DFT results

Compound & Case & Functional & Remark & Result \\
\hline
perovskite SrTiO3 with 1 Sc and 1 Nb both substituting for Ti per 4 formula units & minimum-energy configuration among those sampled, fully optimized, P1 symmetry, a ≤ b ≤ c in pseudocubic notation & DFT (LDA) & not checked against measurements; functionals disagree on how polar it is; the cell is polar, so this may be a frozen ferroelectric's response; omits the quantum motion that keeps real SrTiO3 non-polar; includes local shifts around the defects & ionic polarization from formal charges 3.6 μC/cm² \\
the gas-phase reaction VMeCl3 → VCl3 + Me & - & PBE0-D3(BJ) & - & bond dissociation enthalpy at 298 K 168.3 kJ/mol; reaction entropy at 298 K and 1 bar 152 J/(mol K) \\
the reaction Si2H6* → SiH3SiH2* + H* on Ru(0001) precovered with 11.8 O per nm² & 1.02 nm² cell & optB88-vdW//rev-vdW-DF2 & the same calculation in rev-vdW-DF2 missed its lab check on clean surfaces' barriers; any barrier to entering the layer is left out & energy of the transition state relative to the gas-phase reactant -0.47 eV \\
the reaction TiHBr3* + H* → TiBr3* + H2* on Al-terminated Al3Ti(110) & - & harmonic transition-state theory on r2SCAN+rVV10//rev-vdW-DF2 & the same calculation in rev-vdW-DF2 missed its lab check on barriers; may include the slab's own magnetism; the program warned about an electronic state; the saddle is only one stage's, and another may be higher; DFT didn't follow the whole path & log10 of the backward rate constant in s⁻¹ (300 °C, per site at unit coverages) 6.3 \\